Ag₅FCl₄ (I4/mmm, no. 139); GFN1-xTB (tight binding); conduction-band effective mass 1.02 m_0
Al₄IrRh₃ (P4/mmm, no. 123); PBEsol; bulk modulus 221 GPa
Al₅W₂Ti (P4/mmm, no. 123), +1% uniaxial strain along [110]; BEEF-vdW; mean atomic volume 15.5 Å^3/atom
Ca4Sn2S3O5 (Pm), -0.5% biaxial strain in the (001) plane; PBEsol; mean atomic volume 17.1 Å^3/atom